At the revTPSS level, AuCsBr3 perovskite (1 0 0) (No. 139) (t_film = 4.0 Å) shows a computed VBM–CBM gap of 0.53 eV. Experimentally, bulk AuCsBr3 (distorted perovskite, I4/mmm) has an optical gap of 1.6 eV (optical reflectivity).

According to PW91, Si$_{3}$C$_{2}$Ge (C222$_{1}$, #20) has a computed VBM–CBM gap of 0.33 eV.

According to DFT (PBEsol), a (100) film of Ni2Ag3 (about 8 Å thick) has a computed VBM–CBM gap of 0.00 eV.

According to r²SCAN+D3(BJ), a sheet of Sb4As3Br3 (C2/m) (2 layers) (remark: doubtful: so small a gap may close between the k-points) has a computed VBM–CBM gap of 0.03 eV.

According to DFT (r2SCAN), Cu$_{2}$MnGeS$_{4}$ (Pmn2$_{1}$, #31) has a computed VBM–CBM gap of 0.78 eV. In experiments on it, the band gap is 2.21 eV.

At the hybrid DFT (HSE06) level, an ultrathin sheet of SnGe$_{3}$Se$_{4}$ (P2$_{1}$/m, #11) (1 layer) shows a computed VBM–CBM gap of 1.51 eV.

At the HSE06@PBE level, the (11$\bar{2}$0) facet of Sn$_{2}$GeSeTe$_{2}$ (P3m1, #156) (4.3 Å film) shows a computed VBM–CBM gap of 1.18 eV.

At the hybrid DFT (HSE06) level, the (001) facet of SnGeO$_{4}$ (P$\bar{4}$2$_{1}$m, #113) (18.3 Å film) shows a computed VBM–CBM gap of 1.76 eV.